MoWIr6Ge8 (R3), at 8 gigapascals by DFT (PBEsol) → atomic volume 14 Å³/atom